First-principles data

Within SevenNet-l3i5 (machine-learned potential), BaMoAsO6 [P312] is found to have a C11 of 108.0 GPa, a C12 of 192.6 GPa, a C13 of 45.08 GPa, a C33 of 102.8 GPa and a C44 of 20.59 GPa.

Within MACE-MPA-0 (machine-learned potential), Sr4CoAu [P4/mmm] is found to have a C11 of 31.11 GPa, a C12 of 25.63 GPa, a C13 of 4.29 GPa, a C33 of 50.75 GPa and a C44 of -0.83 GPa.

Co2ZnSi2 [P4/mbm] was studied in MACE-MPA-0 (machine-learned potential) (remark: doubtful: the cell is unstable against strain in DFT), where its C11 equals -148.6 GPa, its C12 equals 570.6 GPa, its C13 equals 111.4 GPa, its C33 equals 415.1 GPa and its C44 equals 62.90 GPa.

YCu5As [P4/mmm] was studied in MACE-MPA-0 (machine-learned potential), where its C11 equals 91.66 GPa, its C12 equals 97.35 GPa, its C13 equals 73.93 GPa, its C33 equals 91.90 GPa and its C44 equals -11.35 GPa.

Within SevenNet-0 (machine-learned potential), PbInFeF6 [P3m1] (remark: doubtful: the cell is unstable against strain in DFT) is found to have a C11 of 51.08 GPa, a C12 of 21.11 GPa, a C13 of 10.04 GPa, a C33 of 20.32 GPa and a C44 of -6.29 GPa.

Within DFT-PBEsol, ordered In0.5Al0.5Ge [P4/mmm] (remark: doubtful: the cell is unstable against strain in DFT) is found to have a C11 of 35.68 GPa, a C12 of 67.31 GPa, a C13 of 50.47 GPa, a C33 of 62.24 GPa and a C44 of 17.53 GPa.

Zr3AuGa5 [P-62m] was studied in PET-OMat-S (machine-learned potential), where its C11 equals 99.52 GPa, its C12 equals 108.5 GPa, its C13 equals 92.60 GPa, its C33 equals 147.5 GPa and its C44 equals 49.02 GPa.

Within PET-MAD-S 1.6 (machine-learned potential), Ti3Cu [I4/mmm] (remark: doubtful: the cell is unstable against strain in DFT) is found to have a C11 of 123.2 GPa, a C12 of 126.2 GPa, a C13 of 87.23 GPa, a C33 of 166.7 GPa and a C44 of 62.73 GPa.

ZnInGe [P4/nmm] was studied in DFT-HSE06, where its C11 equals 49.91 GPa, its C12 equals 42.82 GPa, its C13 equals 62.36 GPa, its C33 equals 50.97 GPa and its C44 equals -21.08 GPa.

KCd4Sb3 [P4/mmm] was studied in DFT-HSE06, where its C11 equals 57.77 GPa, its C12 equals 7.97 GPa, its C13 equals 12.08 GPa, its C33 equals 32.02 GPa and its C44 equals -0.54 GPa.

Within DFT-PBEsol, MgAgZn2Se4 [I-42m] is found to have a C11 of 55.58 GPa, a C12 of 56.38 GPa, a C13 of 54.04 GPa, a C33 of 80.78 GPa and a C44 of 18.89 GPa.

Ca5Au2O8 [I4/mmm] was studied in MACE-MPA-0 (machine-learned potential), where its C11 equals 139.6 GPa, its C12 equals 148.9 GPa, its C13 equals 26.92 GPa, its C33 equals 232.2 GPa and its C44 equals 13.72 GPa.

ordered Ge1.5Sn1.5C [R3m] was studied in MACE-MPA-0 (machine-learned potential), where its C11 equals 78.36 GPa, its C12 equals 38.83 GPa, its C13 equals 18.89 GPa, its C33 equals 49.45 GPa and its C44 equals -0.64 GPa.

V4PdZn [P4/mmm] was studied in DFT-HSE06 (remark: doubtful: the cell is unstable against strain in DFT), where its C11 equals 374.3 GPa, its C12 equals 94.05 GPa, its C13 equals 109.0 GPa, its C33 equals 304.2 GPa and its C44 equals 51.60 GPa.

CaZn2SSe2 [I-4m2] was studied in PET-OMAD-S (machine-learned potential) (remark: doubtful: the cell is unstable against strain in DFT), where its C11 equals 83.87 GPa, its C12 equals 25.72 GPa, its C13 equals 46.85 GPa, its C33 equals 79.56 GPa and its C44 equals -79.33 GPa.

LiIrO2 [R-3m] was studied in MACE-MPA-0 (machine-learned potential), where its C11 equals 151.9 GPa, its C12 equals 136.1 GPa, its C13 equals 81.42 GPa, its C33 equals 209.1 GPa and its C44 equals 29.30 GPa.

LaCu2Zn2 [I4/mmm] was studied in PET-OMAD-S (machine-learned potential), where its C11 equals 79.86 GPa, its C12 equals 69.54 GPa, its C13 equals 78.81 GPa, its C33 equals 97.91 GPa and its C44 equals 24.48 GPa.

Within PET-MAD-S 1.6 (machine-learned potential), CaZn5As4 [P-3m1] is found to have a C11 of 61.56 GPa, a C12 of 104.3 GPa, a C13 of 33.52 GPa, a C33 of 114.1 GPa and a C44 of -52.55 GPa.

Within DFT-PBEsol, Ag2SnF6 [P-31m] (remark: doubtful: the cell is unstable against strain in DFT) is found to have a C11 of 59.69 GPa, a C12 of 50.57 GPa, a C13 of 61.83 GPa, a C33 of 85.60 GPa and a C44 of 1.41 GPa.

Within DFT-PBEsol, AgIn2AlF6 [Fm-3m] (remark: doubtful: the cell is unstable against strain in DFT) is found to have a C11 of 84.81 GPa, a C12 of 50.18 GPa and a C44 of -5.62 GPa.

Within DFT-HSE06, RaCaPd2O6 [P3m1] (remark: doubtful: the cell is unstable against strain in DFT) is found to have a C11 of 97.90 GPa, a C12 of 23.54 GPa, a C13 of 14.86 GPa, a C33 of 228.5 GPa and a C44 of -24.08 GPa.

Within PET-OMat-S (machine-learned potential), Ag2LiRhH6 [P-3m1] is found to have a C11 of 63.85 GPa, a C12 of 75.10 GPa, a C13 of 9.29 GPa, a C33 of 58.02 GPa, a C44 of 3.57 GPa and a maximum phonon frequency at Γ (simulation cell) of 1750 cm^-1.

PdCuGa2 [Fm-3m] was studied in SevenNet-0 (machine-learned potential), where its C11 equals 113.1 GPa, its C12 equals 128.5 GPa and its C44 equals 16.13 GPa.

Within SevenNet-l3i5 (machine-learned potential), Re2CoGa [F-43m] is found to have a C11 of 212.9 GPa, a C12 of 216.5 GPa and a C44 of 68.59 GPa.